First-principles data

ordered PbS0.25Se0.5Te0.25 (P4/mmm, #123), phosphorus atom occupying a sulfur lattice site (PS), 1 in every 4 substituted
functional: PBEsol
theoretical highest occupied to lowest unoccupied eigenvalue gap: 0.000 eV

YMg5Ca2 (I4/mmm, #139), (100) facet, film 13.3 angstroms in thickness
functional: r2SCAN
theoretical energy gap: 0.00 eV

ordered In0.8Ga0.2P0.2Sb0.8 (Cm, #8), (010) facet, film 6.7 angstroms in thickness
functional: PBEsol
ionization potential: 4.70 eV

D022 InPd3, rhodium atom occupying a palladium lattice site (RhPd) (site 2 of 2), 1 in every 24 substituted
functional: r2SCAN
density of states within about 0.4 eV of the Fermi energy: 0.608 states/eV per atom

Cu2HgSiSTe3 (Cm), As substituting for Te (site 1 of 2), 1 in 12
functional: HSE06
remark: doubtful: it includes the strain energy of another functional's geometry
substitutional energy: 0.98 eV

β-platinum dioxide (Pnnm, #58), neutral vacancy on the oxygen sublattice (VO), 24-atom supercell, O-rich conditions
functional: LDA
remark: doubtful: it includes the strain energy of another functional's geometry
E_form: 3.57 eV

ordered Ga0.375Al0.625P (Amm2, #38), neutral phosphorus self-interstitial (P_i), 32-atom supercell, elemental reference states
functional: MACE-MPA-0 (machine-learned potential)
E_form: 2.83 eV

sillimanite (Al2SiO5) (Pnma), Mn substituting for Al (6-fold site), 1 in 8
functional: HSE06
substitutional energy: 3.34 eV

Np (neptunium) (P4/nmm, #129), (100) facet, film 6.8 angstroms in thickness
functional: r²SCAN+SOC
remark: doubtful: it includes the strain energy of another functional's geometry
E_surf: 1.93 J/m2

rock-salt neptunium nitride, (001) facet, film 14.4 angstroms in thickness
functional: r2SCAN
density of states within about 0.2 eV of the Fermi energy: 1.328 states/eV per atom
spin polarisation near the Fermi level: 61.64 %
max. atomic spin moment m_s: 3.524 Bohr magnetons

Ir3Cr (Pm-3m, #221), niobium atom occupying an iridium lattice site (NbIr), 1 in every 24 substituted
functional: PBEsol
density of states within about 0.4 eV of the Fermi energy: 0.801 states/eV per atom
spin polarisation near the Fermi level: 30.85 %
total magnetic moment per cell: 9.326 Bohr magnetons
max. atomic spin moment m_s: 1.619 Bohr magnetons

AlMo4Nb2Ti (R-3m, #166), neutral aluminum-on-niobium antisite (AlNb), 32-atom simulation cell
functional: r2SCAN
density of states within about 0.4 eV of the Fermi energy: 0.903 states/eV per atom

FeIn2Se4 (iron indium selenide) (I-42m, #121), (101) facet, film 5.1 angstroms in thickness
functional: HSE06
remark: doubtful: this k-mesh is coarse for a metal
electron affinity χ: 4.38 eV

Sn3InTi12 (Pmmm, #47), neutral vacancy on the titanium sublattice (VTi) (site 1 of 5), 32-atom supercell, elemental reference states
functional: PBEsol
E_form: 1.83 eV

RhCaP (P213, #198), (001) facet, film 9.2 angstroms in thickness
functional: r2SCAN
theoretical energy gap: 0.00 eV

NiNb5 (Cmmm, #65), (100) facet, film 9.1 angstroms in thickness
functional: HSE06
theoretical energy gap: 0.00 eV

spinel zinc gallate, lead atom occupying a gallium lattice site (PbGa), 1 in every 8 substituted
functional: r2SCAN
lattice parameter a: 8.471 Å
average distance from the dopant site to its 6 nearest neighbors: 2.258 Å
change in average atomic volume: 5.183 %

Ga2Al2NP3 (P1)
functional: r2SCAN
lattice parameter a: 3.663 Å
cell length b: 6.367 Å
unit-cell parameter c: 6.372 Å

Ga4Pt3RuY2 (P-4m2, #115), neutral vacancy on the gallium sublattice (VGa) (site 1 of 3), 30-atom supercell, elemental reference states
functional: r2SCAN
remark: doubtful: it includes the strain energy of another functional's geometry
E_form: 1.70 eV

SnAu3La3Mg2 (Amm2, #38)
functional: vdW-DF-cx
theoretical energy gap: 0.00 eV

RbMnVBr6 (P312), (11-20) surface, 6.7 Å film
functional: vdW-DF-cx
electron affinity χ: 5.17 eV

Sn4Ag (C2/m, #12)
functional: r2SCAN
lattice parameter a: 9.144 Å
cell length b: 9.144 Å
unit-cell parameter c: 6.186 Å

GaAuSc (P-6m2, #187), neutral gold-on-gallium antisite (AuGa), 36-atom simulation cell
functional: mBEEF
remark: doubtful
density of states within about 0.4 eV of the Fermi energy: 0.430 states/eV per atom

BaCoO3 (Cmcm), (010) surface, 9.6 Å film
functional: r2SCAN
⟨d_NN⟩: 1.980 Å
geometric slab thickness excluding atomic radii: 9.244 Å
shortest nearest-neighbor distance: 1.740 Å

CuPd7 (Fm-3m, #225), neutral vacancy on the palladium sublattice (VPd) (next to 12 Pd), 32-atom simulation cell
functional: r2SCAN
remark: doubtful
density of states within about 0.4 eV of the Fermi energy: 1.284 states/eV per atom

SnAgPd4 (C2/m, #12), (100) facet, film 4.2 angstroms in thickness
functional: r2SCAN
E_surf: 1.54 J/m2

PdBaCl4 (Pbcn, #60), (010) facet, film 6.2 angstroms in thickness
functional: PBEsol
ionization potential: 5.79 eV

CuPd3 (P63/mmc, #194), (0001) facet, film 8.9 angstroms in thickness
functional: LDA (VWN)
density of states within about 0.2 eV of the Fermi energy: 1.285 states/eV per atom

AuLaO (R-3m, #166)
functional: HSE06
V/N: 21.4 Å^3/atom

perovskite sodium iron trifluoride, (100) facet, film 11.3 angstroms in thickness
functional: HSE06
magnetization M: 0.80 μB per atom

InBi (indium bismuthide) (P4/nmm, #129), (101) facet, film 3.5 angstroms in thickness
functional: SevenNet-l3i5 (machine-learned potential)
E_surf: 0.32 J/m2

Sn2GeSe3 (P3m1, #156), (11-20) facet, film 4.1 angstroms in thickness
functional: HISS
theoretical direct gap E_g,dir: 2.067 eV